At the r2SCAN+rVV10 level, an isolated AlN(10$\bar{1}$0) slab of 6 cation planes built from the P6_3mc wurtzite phase (3×2 cell, bare) (remark: not checked against measurements) shows a mean bond length of N bound to 3 cations (at the surface) of 1.80 Å, a mean Bader charge of N bound to 3 cations (at the surface) of -2.33 e, a mean bond length of N bound to 4 cations (at the surface) of 1.88 Å and a mean Bader charge of N bound to 4 cations (at the surface) of -2.43 e.